Computed values

Pt4S3Se5, neutral S monovacancy (site 2 of 3) in a sheet, 36 atoms per supercell; rev-vdW-DF2; computed largest eigenvalue gap in the neighborhood of the Fermi level 0.665 eV; computed gap between the highest occupied and lowest unoccupied levels 0.665 eV